compound, symmetry, theory, plasma frequency ωp along a [eV], b-axis plasma frequency [eV], intraband plasma frequency for c-axis polarisation [eV], ħω_p (largest principal component) [eV]
cubic CuTe3, "Im-3m, No. 229", r²SCAN+rVV10, 6.81, 6.81, 6.81, 6.81
KBaBiCdO6, F-43m, r²SCAN+rVV10, 2.16, 2.16, 2.16, 2.16
HgCd2, P63/mmc, r²SCAN+rVV10, 6.97, 6.97, 8.02, 8.02
tetragonal BiSn2O6, "P42/mnm, No. 136", r²SCAN+rVV10, 2.57, 2.57, 1.11, 2.57
tetragonal TiGeTe, "P4/nmm, No. 129", r²SCAN+rVV10, 3.53, 3.53, 1.13, 3.53
cubic IrSn2, "Fm-3m, No. 225", r²SCAN+rVV10, 6.06, 6.06, 6.06, 6.06
tetragonal Cu2HgZn2, "I4/mmm, No. 139", r²SCAN+rVV10, 8.61, 8.61, 8.47, 8.61
monoclinic In4Se3S2, "C2/m, No. 12", r²SCAN+rVV10, 3.60, 4.68, 2.93, 4.68
CuBe, Pm-3m, r²SCAN+rVV10, 9.75, 9.75, 9.75, 9.75
cubic CsPb2F6, "Fm-3m, No. 225", r²SCAN+rVV10, 2.77, 2.77, 2.77, 2.77
YTe3, P21/m, r²SCAN+rVV10, 1.66, 4.13, 1.09, 4.13
cubic bismuth antimonide (BiSb), "Fm-3m, No. 225", r²SCAN+rVV10, 5.33, 5.33, 5.33, 5.33
hexagonal Ba3P, "P63/mcm, No. 193", r²SCAN+rVV10, 1.89, 1.89, 0.91, 1.89
ScTa2S6, P-31m, r²SCAN+rVV10, 2.93, 2.93, 1.05, 2.93
trigonal HgGa2, "P-3m1, No. 164", r²SCAN+rVV10, 9.85, 9.85, 8.54, 9.85
Y4MgAg3, Im-3m, r²SCAN+rVV10, 3.14, 3.14, 3.14, 3.14
CuAl, Pm-3m, r²SCAN+rVV10, 7.28, 7.28, 7.28, 7.28
orthorhombic ordered SnSb0.5As1.5, "Imm2, No. 44", r²SCAN+rVV10, 8.29, 8.43, 2.63, 8.43
Ca2AlGeO6, P21/c, r²SCAN+rVV10, 2.00, 2.09, 1.99, 2.09